Computed values

N$_{3}$Br in Pm
functional: r2SCAN
volume: 26.8 Å³ per atom

Cs2TlBiCl6 in Fm-3m
functional: r2SCAN+rVV10
volume: 36.2 Å³ per atom

La2(N2)(CN2) in R-3m
functional: r2SCAN+rVV10
volume: 16.5 Å³ per atom

Li7In in Fm-3m
functional: r2SCAN
volume: 19.1 Å³ per atom